Calculated properties

When C19H18O (C2) is calculated with DFT-HSE06, the calculated least direct gap is 3.49 eV and the calculated band gap with spin-orbit coupling is 3.49 eV.